Calculated properties

With PBEsol ΔSCF on r2SCAN geometries, we obtain for the H–Cd complex (H_i–Cd_Ga) in zinc-blende GaP (space group F-43m, No. 216) (charge 0, atom: P with 1 H at 1.40 Å and 3 Ga at 2.36 Å, 1.4 Å from the defect) (remark: such values missed their lab check, which had only other elements; one k-point can split like atoms by about 0.3 eV) a change in phosphorus 2p binding energy from its perfect-crystal value of 0.51 eV.